DFT results

crystal & space group & functional & mean nearest-neighbour (NN) distance of cesium for a coordination number of 4 [angstrom] & mean nearest-neighbour (NN) distance of potassium for a coordination number of 4 [angstrom] \\
\hline
NiKCs3O4 & No. 8 & DFT-HSE06 & 2.962 & 2.685 \\